r2SCAN+D3(BJ) predicts that hafnium tritelluride (P2₁/m) has a DOS within ~0.4 eV of EF of 0.295 states/eV per atom, an isotropic shear modulus μ (Hill approximation) of 20.05 GPa, a Hill Young's modulus EH of 50.97 GPa and a Poisson's ratio from the Hill-averaged bulk and shear moduli of 0.271.
r2SCAN+SOC predicts that In substituting for Sn in La9ScSn2 (P4/mmm) (1 in 4) has a DOS within ~0.4 eV of EF of 1.270 states/eV per atom.